LiTi2O4 (Imm2) by r²SCAN => density of states within about 0.4 eV of the Fermi level 0.224 states/eV per atom
rhombohedral ordered InP0.5Sb0.5 (R3m, no. 160), C replacing P, 14.3% C by PBE+D3(BJ) => density of states within about 0.4 eV of the Fermi level 0.139 states/eV per atom
monoclinic NbWHf2O8 (Pm, no. 6) by r²SCAN => density of states within about 0.4 eV of the Fermi level 0.360 states/eV per atom
ZrTiN2 (P4/mmm), O substituting for N (next to 4 Ti and 2 Zr), 25% O by PBE => density of states within about 0.4 eV of the Fermi level 0.529 states/eV per atom
tetragonal PbVO3 (P4mm, no. 99) by PBEsol => density of states within about 0.4 eV of the Fermi level 0.363 states/eV per atom, spin polarisation near the Fermi level 94.07 %, largest spin moment on one atom 0.672 μB
cubic MgAl2 (Fd-3m, no. 227), neutral Mg vacancy, 48-atom cell by PBEsol => density of states within about 0.4 eV of the Fermi level 0.436 states/eV per atom
CSi3 (P3m1) by LDA (remark: doubtful) => density of states within about 0.4 eV of the Fermi level 0.142 states/eV per atom
1T-titanium disulfide (P-3m1, no. 164), neutral interstitial Ti, under +1.5% of biaxial strain in the (0001) plane, 27-atom cell by LDA (remark: doubtful) => density of states within about 0.4 eV of the Fermi level 0.462 states/eV per atom
trigonal WNbS3Te (P3m1, no. 156) by LDA (remark: doubtful) => density of states within about 0.4 eV of the Fermi level 0.489 states/eV per atom
PbSi3Ge4 (P-4m2), neutral Si-on-Ge antisite (next to 2 Pb and 2 Si), 32-atom cell by PBE => density of states within about 0.4 eV of the Fermi level 0.105 states/eV per atom
trigonal In2AlAsSb2 (P3m1, no. 156), Se replacing Sb (next to 1 Al and 3 In), 1 in 8 by r²SCAN (remark: doubtful) => density of states within about 0.4 eV of the Fermi level 0.137 states/eV per atom
PdTeSe (P3m1), neutral Pd vacancy, 27-atom cell by WC => density of states within about 0.4 eV of the Fermi level 0.442 states/eV per atom
trigonal ordered Mo0.5W0.5N (P3m1, no. 156), Cr replacing W (site 1 of 2), 1 in 8 by PBEsol (remark: doubtful) => density of states within about 0.4 eV of the Fermi level 0.435 states/eV per atom
monoclinic ordered Ge0.5Si4.5C2 (Cm, no. 8), neutral interstitial Si, 42-atom cell by GFN1-xTB (tight binding) => density of states within about 0.4 eV of the Fermi level 0.159 states/eV per atom
monoclinic HfIr3CoRh2As4 (Pm, no. 6) by r²SCAN => density of states within about 0.4 eV of the Fermi level 0.524 states/eV per atom
theta-CuGa2, Fe replacing Cu, 1 in 8 by vdW-DF-C09 => density of states within about 0.4 eV of the Fermi level 0.303 states/eV per atom